Simulation summary

wurtzite GaN (P6<sub>3</sub>mc, hexagonal), Li–Fe complex (LiGa–FeGa), charge +1, spin 3, about Cs symmetry, nucleus: Ga with 4 N at 1.93 to 1.95 Å, 5.57 Å from the atom with the most spin, mean of 2 alike / DD-PBE0 on HSE06 geometries (remark: may be spin-contaminated) / nuclear quadrupole coupling constant (NQCC) of gallium-69 13.5 MHz / Voronoi spin population of the atom -0.006 electrons
monoclinic Ga<sub>2</sub>O<sub>3</sub>, Be on the Ga site (BeGa), charge 0, spin 1/2, on the Ga site with 4 O at a mean 1.84 Å, about Cs symmetry, nucleus: Ga with 4 O at 1.82 to 1.86 Å, 3.24 Å from the atom with the most spin / PBEsol on HSE06 geometries / nuclear quadrupole coupling constant (NQCC) of gallium-69 -15.2 MHz / Voronoi spin population of the atom -0.001 electrons